Simulation summary

## monoclinic HfO₂(1̄11) hydroxylated to 2.3 bridged and 2.3 terminal OH groups/nm², Cl atom (in Cl3Si; bonded to Si) of the adsorbed product of the step O-H* + SiCl4 → O-SiCl3* + HCl, 0.76 nm⁻² coverage
r²SCAN ΔSCF on r²SCAN+rVV10 geometries results
remark: its lab check passed, but had no case like this; the product may have lower forms
Cl 2p3/2 binding energy (referenced to the vacuum level of the adsorbate-free surface, calibrated to one measured line): 203.44 eV

## bare α-Al2O3(0001), Cl atom (in Cl3Hf; bonded to Hf, and to Al of the surface; Cl-Hf 2.67 Å, Cl-surface Al 2.30 Å) of the adsorbed product of the step HfCl4 → HfCl3* + Cl*, coverage 0.73 per nm²
PBEsol ΔSCF on r²SCAN+rVV10 geometries results
remark: its lab check passed, but had no case like this; the product may have lower forms
Cl 2p3/2 binding energy (referenced to the vacuum level of the adsorbate-free surface, calibrated to one measured line): 204.23 eV

## α-cristobalite SiO2(101) with 4.9 single silanols per nm², Cl atom (in C2H5Cl3Mo; bonded to Mo; accepting an H bond from O) of the adsorbed product of the step O-MoCl4* + BEt3 → O-MoEtCl3* + BEt2Cl (earlier: MoCl5 binds at O-H and loses Cl as HCl), coverage 0.61 per nm²
PBEsol ΔSCF on r²SCAN+rVV10 geometries results
remark: its lab check passed, but had no case like this; the product may have lower forms
Cl 2p3/2 binding energy (referenced to the vacuum level of the adsorbate-free surface, calibrated to one measured line): 205.23 eV

## Si(100)-(2×1), with one Cl on each dimer atom, surface Cl atom (bonded to Hf of the adsorbate; 0.9 Å below the adsorbate-free surface's top heavy atom) beside reacted Hf(OMe)4 (turned into C4H12Cl2HfO4 (with Cl2 from the slab, on Si)), coverage 0.85 per nm²
PBEsol ΔSCF on r²SCAN+rVV10 geometries results
remark: its lab check passed, but had no case like this; other products may be lower
Cl 2p3/2 binding energy (referenced to the vacuum level of the adsorbate-free surface, calibrated to one measured line): 203.50 eV

## 0.25 ML O(hcp)/Ru(0001)-(2×2), Cl atom (bonded to Hf) of intact adsorbed HfCl4, 0.99 nm⁻² coverage
r²SCAN ΔSCF on r²SCAN+rVV10 geometries results
remark: its lab check passed, but had no case like this
Cl 2p3/2 BE (vs. E_F, one-point calibration to experiment): 198.67 eV